Computed values

[DFT (LDA)] CdMgV2O7 (C2) (remark: doubtful): mean electron effective mass = 2.30 electron masses